Calculated properties

At the r2SCAN meta-GGA level, Sr2Cu4AlSi3 in P-4m2, No. 115 shows a spectral position of the reflectivity minimum of 440 nm and a reflectivity at the dip wavelength of 35 %.
At the r2SCAN meta-GGA level, Y2Pd9Ag in P4/mmm, No. 123 shows a spectral position of the reflectivity minimum of 630 nm and a reflectivity at the dip wavelength of 45 %.
At the r2SCAN meta-GGA level, V9Mn2 in C2/m, No. 12 shows a spectral position of the reflectivity minimum of 420 nm and a reflectivity at the dip wavelength of 56 %.
According to r2SCAN meta-GGA, Ni5PdS8 in F-43m, No. 216 has a spectral position of the reflectivity minimum of 480 nm and a reflectivity at the dip wavelength of 42 %.
According to r2SCAN meta-GGA, Ti6ZnSe2 in P-62m, No. 189 has a spectral position of the reflectivity minimum of 470 nm and a reflectivity at the dip wavelength of 50 %.
According to r2SCAN meta-GGA, TaNbInC in P-6m2, No. 187 has a spectral position of the reflectivity minimum of 720 nm and a reflectivity at the dip wavelength of 45 %.
At the r2SCAN meta-GGA level, TiAsSe in Immm, No. 71 shows a spectral position of the reflectivity minimum of 570 nm and a reflectivity at the dip wavelength of 48 %.
At the r2SCAN meta-GGA level, ThGeSe in I4/mmm, No. 139 shows a spectral position of the reflectivity minimum of 650 nm and a reflectivity at the dip wavelength of 31 %.
At the r2SCAN meta-GGA level, Ni3Pd2In8 in Cmmm, No. 65 shows a spectral position of the reflectivity minimum of 610 nm and a reflectivity at the dip wavelength of 48 %.
At the r2SCAN meta-GGA level, Sr2NiRhIn4 in Amm2, No. 38 shows a spectral position of the reflectivity minimum of 510 nm and a reflectivity at the dip wavelength of 44 %.
At the r2SCAN+rVV10 level, plutonium ditelluride in P4/nmm, No. 129 shows a spectral position of the reflectivity minimum of 520 nm and a reflectivity at the dip wavelength of 28 %.
According to r2SCAN meta-GGA, TiRhPtIn in I-4m2 has a spectral position of the reflectivity minimum of 490 nm and a reflectivity at the dip wavelength of 50 %.
At the r2SCAN meta-GGA level, Fe6CoIr in P4/mmm shows a spectral position of the reflectivity minimum of 410 nm and a reflectivity at the dip wavelength of 49 %.
According to r2SCAN+rVV10, Ba4TeI4 in C2/m, No. 12 has a spectral position of the reflectivity minimum of 610 nm and a reflectivity at the dip wavelength of 2 %.
According to r2SCAN meta-GGA, NiZnAl4 in I41/amd has a spectral position of the reflectivity minimum of 640 nm and a reflectivity at the dip wavelength of 28 %.
According to r2SCAN meta-GGA, Y3Rh2IrZn3 in P-62m, No. 189 has a spectral position of the reflectivity minimum of 400 nm and a reflectivity at the dip wavelength of 54 %.
According to r2SCAN+rVV10, CaSbSe2F in P4/nmm, No. 129 has a spectral position of the reflectivity minimum of 520 nm and a reflectivity at the dip wavelength of 41 %.
According to r2SCAN meta-GGA, SrCaZnSn in F-43m, No. 216 has a spectral position of the reflectivity minimum of 510 nm and a reflectivity at the dip wavelength of 45 %.
At the r2SCAN meta-GGA level, Sc4Ag3Zn in P4/mmm, No. 123 shows a spectral position of the reflectivity minimum of 540 nm and a reflectivity at the dip wavelength of 36 %.
According to r2SCAN meta-GGA, Ca3In2Ga in P-3m1, No. 164 has a spectral position of the reflectivity minimum of 490 nm and a reflectivity at the dip wavelength of 47 %.
At the r2SCAN meta-GGA level, SrRh2Ga2 in I4/mmm, No. 139 shows a spectral position of the reflectivity minimum of 480 nm and a reflectivity at the dip wavelength of 48 %.
According to r2SCAN meta-GGA, LiYPt2Ga2 in P-3m1, No. 164 has a spectral position of the reflectivity minimum of 420 nm and a reflectivity at the dip wavelength of 39 %.
At the r2SCAN meta-GGA level, Pd2AuSb in Fm-3m, No. 225 shows a spectral position of the reflectivity minimum of 700 nm and a reflectivity at the dip wavelength of 47 %.
According to r2SCAN meta-GGA, Fe2Pt in Fd-3m has a spectral position of the reflectivity minimum of 570 nm and a reflectivity at the dip wavelength of 53 %.